DFT results

LDA predicts that Al-doped polar orthorhombic HfO2 (Pca2₁) with Al on 12.5% of cation sites and charge-compensating vacancies on 3.12% of O sites ((001) epitaxial film, 0% biaxial strain, alloy modeled by one Hf28Al4O62 SQS, polarization reversal of 32 formula units along the lowest path found without constraints) (remark: not checked against measurements; a more distorted form of the stress-free polar phase is lower) has a ΔE_sw (switching barrier) of 6.3 meV per formula unit.
HSE06 on r2SCAN+rVV10 geometries gives wurtzite AlN with Ga on 8.33% of the cation sites and Gd on 8.33% of the cation sites (stress-free, one quasi-random Al40Ga4Gd4N48 cell, lowest unconstrained path found for polarization reversal in 48 formula units) (remark: not checked against measurements) a ΔE_sw (switching barrier) of 73.6 meV per formula unit.
LDA gives wurtzite BeO containing 16.7 at.% magnesium relative to total cations (fully relaxed, one Be40Mg8O48 SQS, lowest unconstrained polarization switching pathway found for 48 f.u.) (remark: not checked against measurements) a ΔE_sw (switching barrier) of 46.9 meV per formula unit.
PBEsol gives ZrO2 in the polar orthorhombic (Pca2₁) phase with anion-site N (3.12%) and compensating vacancies on 1.56% of the O sites ((001) film, 0% biaxial strain, Zr32O61N2 supercell, uniform switching with O crossing the cation planes via Pbcm) (remark: not checked against measurements) a ΔE_sw (switching barrier) of 151.4 meV per formula unit, an energy of the polarization-reversed state with respect to the starting state, for a fixed dopant arrangement of 16.8 meV per formula unit and a spontaneous polarization P_s (half the switched charge along c) of 66.2 μC/cm².
PBEsol predicts that polar orthorhombic (Pca21) Hf0.5Zr0.5O2 with Ba on 3.12% of the cation sites and Ta on 6.25% of the cation sites (stress-free, one quasi-random Zr15Hf14Ta2BaO64 cell, uniform polarization reversal with oxygen crossing the cation planes, through Pbcm) (remark: not checked against measurements) has a ΔE_sw (switching barrier) of 130.7 meV per formula unit, an energy of the polarization-reversed state with respect to the starting state, for a fixed dopant arrangement of -1.2 meV per formula unit and a spontaneous polarization P_s (half the switched charge along c) of 66.5 μC/cm².
HSE06 on r2SCAN+rVV10 geometries gives polar orthorhombic (Pca21) HfO2 with Y on 12.5% of the cation sites and compensating vacancies on 3.12% of the O sites ((001) film at -2% biaxial strain, one quasi-random Hf28Y4O62 cell, uniform polarization reversal through the tetragonal structure) (remark: not checked against measurements) a ΔE_sw (switching barrier) of 37.8 meV per formula unit.
HSE06 on r2SCAN+rVV10 geometries gives oxygen-doped wurtzite AlN (6.25% of the anion sites) with 2.08% compensating cation vacancies ((0001) film at -1% biaxial strain, Al47N45O3 cell, uniform polarization reversal through the layered hexagonal structure) (remark: not checked against measurements) a ΔE_sw (switching barrier) of 479.5 meV per formula unit.
r2SCAN gives Hf0.5Zr0.5O2 (polar orthorhombic, No. 29) doped with Gd on 12.5% of cation sites and F on 6.25% of anion sites (stress-free, one Hf14Zr14Gd4O60F4 SQS, homogeneous ferroelectric reversal along the tetragonal-mediated path) (remark: not checked against measurements; the tetragonal structure is distorted) a ΔE_sw (switching barrier) of 54.7 meV per formula unit, an energy of the polarization-reversed state with respect to the starting state, for a fixed dopant arrangement of 14.8 meV per formula unit and a spontaneous polarization P_s (half the switched charge along c) of 45.3 μC/cm².